First-principles data

MoVNbO$_{8}$ in #8 was studied in r²SCAN, where its lattice parameter a equals 20.01 Å, its b equals 3.729 Å, its unit-cell edge length c equals 3.962 Å, its density equals 4.133 g/cc, its mean distance to the closest neighbouring atom equals 1.779 Å and its conventional-cell β equals 90.59 degrees. Within GGA-PBE, AlGa$_{2}$In$_{3}$N$_{6}$ in #8 (at 12 GPa) is found to have a lattice parameter a of 12.14 Å, a b of 3.286 Å, a unit-cell edge length c of 7.906 Å, a density of 6.487 g/cc, a mean distance to the closest neighbouring atom of 1.970 Å and a d$_{min}$(Al–first shell) of 1.871 Å. Within PBE+U, Ni$_{3}$CuO$_{2}$F$_{6}$ in #14 is found to have a lattice parameter a of 5.603 Å, a b of 4.677 Å, a unit-cell edge length c of 10.49 Å and a conventional-cell β of 96.50 degrees. Sr2AlTaO6 in P4/mmm (at 2 GPa) was studied in r²SCAN, where its lattice parameter a equals 3.920 Å, its unit-cell edge length c equals 7.778 Å, its density equals 6.658 g/cc, its mean distance to the closest neighbouring atom equals 2.076 Å, its d$_{min}$(Ta–first shell) equals 1.957 Å and its maximum distance from Ta to its first-shell neighbors equals 1.960 Å. Within GGA-PBEsol, gamma-CuTi-type AgTi is found to have a lattice parameter a of 2.872 Å, a unit-cell edge length c of 8.040 Å, a density of 7.800 g/cc, a mean distance to the closest neighbouring atom of 2.819 Å, a d$_{min}$(Ti–first shell) of 2.766 Å and a maximum distance from Ti to its first-shell neighbors of 2.893 Å. Experimentally, it has a = 4.11 Å (tP4). Cd$_{3}$MgSe$_{2}$Te$_{2}$ in #156 was studied in GGA-PBE, where its lattice parameter a equals 4.507 Å, its unit-cell edge length c equals 14.68 Å, its density equals 4.981 g/cc and its mean distance to the closest neighbouring atom equals 2.737 Å. Ge2BiSbTe5 in R3m was studied in r2SCAN+rVV10, where its lattice parameter a equals 4.239 Å, its unit-cell edge length c equals 53.98 Å, its density equals 6.606 g/cc and its mean distance to the closest neighbouring atom equals 2.952 Å. Within GGA-PBE, Al$_{2}$InSc$_{4}$N$_{7}$ in #160 (-0.75% uniaxial strain parallel to [1$\bar{1}$00]) is found to have a lattice parameter a of 3.129 Å, a unit-cell edge length c of 53.43 Å, a density of 4.888 g/cc, a mean distance to the closest neighbouring atom of 2.179 Å, a d$_{min}$(N–first shell) of 2.115 Å and a maximum distance from N to its first-shell neighbors of 2.303 Å. R-Nb$_{2}$O$_{5}$ (+1.5% uniaxial strain parallel to [010]) was studied in GGA-PBEsol, where its lattice parameter a equals 12.77 Å, its b equals 3.880 Å, its unit-cell edge length c equals 3.954 Å, its density equals 4.507 g/cc, its mean distance to the closest neighbouring atom equals 1.865 Å and its d$_{min}$(Nb–first shell) equals 1.786 Å. In experiments on unstrained Nb2O5 (phase not stated), the density is 4.47 g/cm³ (theoretical (fully dense)). Cr$_{2}$MgTe$_{4}$ in #227 (at 5 GPa) was studied in GGA-PBE, where its lattice parameter a equals 11.32 Å, its density equals 5.848 g/cc, its mean distance to the closest neighbouring atom equals 2.695 Å and its average distance from the Te site to its 4 nearest neighbors equals 2.696 Å. Within GGA-PBE, TiMo2CrB4 in Amm2 (-2% biaxial strain in the (100) plane) is found to have a lattice parameter a of 6.147 Å, a b of 3.056 Å, a unit-cell edge length c of 8.165 Å, a density of 7.253 g/cc, a mean distance to the closest neighbouring atom of 2.041 Å and a d$_{min}$(Mo–first shell) of 2.270 Å. Al$_{3}$NiCo in #160 was studied in GGA-PBEsol, where its lattice parameter a equals 2.727 Å, its unit-cell edge length c equals 30.90 Å, its density equals 4.969 g/cc, its mean distance to the closest neighbouring atom equals 2.487 Å, its d$_{min}$(Co–first shell) equals 2.427 Å and its maximum distance from Co to its first-shell neighbors equals 2.727 Å. Within GGA-PBEsol, TiHf in #5 is found to have a lattice parameter a of 9.420 Å, a b of 5.162 Å, a unit-cell edge length c of 5.655 Å, a density of 9.836 g/cc, a mean distance to the closest neighbouring atom of 2.861 Å and a conventional-cell β of 123.5 degrees. Within GGA-PBE, HfTiFe2H2 in Amm2 (+0.8% biaxial strain in the (001) plane) is found to have a lattice parameter a of 4.228 Å, a b of 3.010 Å, a unit-cell edge length c of 9.871 Å, a density of 8.990 g/cc, a mean distance to the closest neighbouring atom of 1.878 Å and a d$_{min}$(Hf–first shell) of 2.135 Å. GaFe$_{2}$ in #65 (at 6 GPa) was studied in GGA-PBEsol, where its lattice parameter a equals 3.998 Å, its b equals 6.933 Å, its unit-cell edge length c equals 2.477 Å, its density equals 8.774 g/cc, its mean distance to the closest neighbouring atom equals 2.365 Å and its d$_{min}$(Ga–first shell) equals 2.477 Å. KNaFeF4 in I4mm (at 3 GPa) was studied in GGA-PBEsol, where its lattice parameter a equals 4.051 Å, its unit-cell edge length c equals 11.91 Å, its density equals 3.295 g/cc, its mean distance to the closest neighbouring atom equals 2.086 Å, its d$_{min}$(Na–first shell) equals 2.288 Å and its maximum distance from Na to its first-shell neighbors equals 2.877 Å. TiO$_{2}$ in #154 was studied in GGA-PBEsol, where its lattice parameter a equals 5.705 Å, its unit-cell edge length c equals 6.266 Å, its density equals 2.253 g/cc and its mean distance to the closest neighbouring atom equals 1.806 Å. When TiO2 (phase not stated) is measured, the density is 4.25 g/cm³ (theoretical density). Within GGA-PBEsol, Hf$_{2}$BiKO$_{6}$ in #123 is found to have a lattice parameter a of 4.092 Å, a unit-cell edge length c of 8.215 Å, a density of 8.465 g/cc and a mean distance to the closest neighbouring atom of 2.207 Å. AlGa$_{3}$As$_{4}$ in #6 (-2% equibiaxial strain in (001)) was studied in GGA-PBEsol, where its lattice parameter a equals 6.801 Å, its b equals 3.935 Å, its unit-cell edge length c equals 13.33 Å, its density equals 4.989 g/cc, its mean distance to the closest neighbouring atom equals 2.428 Å and its d$_{min}$(Ga–first shell) equals 2.428 Å. Within PBE+D3(BJ), AlB$_{7}$P$_{8}$ in #187 is found to have a lattice parameter a of 6.590 Å, a unit-cell edge length c of 6.836 Å, a density of 2.263 g/cc, a mean distance to the closest neighbouring atom of 1.882 Å, a d$_{min}$(B–first shell) of 1.816 Å and a maximum distance from B to its first-shell neighbors of 1.904 Å. Within GGA-PBE, Ni$_{20}$Co$_{3}$P$_{6}$ in #225 is found to have a lattice parameter a of 10.97 Å. Within GGA-PBEsol, Ba3Ru2O7 in I4/mmm (+2% uniaxial strain along [001]) (remark: doubtful) is found to have a lattice parameter a of 3.928 Å, a density of 7.187 g/cc, a d$_{min}$(O–first shell) of 1.964 Å, a maximum distance from O to its first-shell neighbors of 2.083 Å and a mean ε$_{trans}$ of -0.536 %. Nb$_{2}$Mn$_{2}$SrO$_{9}$ in #36 was studied in PBE+U, where its lattice parameter a equals 24.09 Å, its b equals 5.645 Å and its unit-cell edge length c equals 5.541 Å. Within GGA-PBEsol, Pb$_{6}$S$_{5}$Se in #164 is found to have a lattice parameter a of 4.195 Å, a unit-cell edge length c of 20.57 Å, a density of 7.851 g/cc and a mean distance to the closest neighbouring atom of 2.960 Å.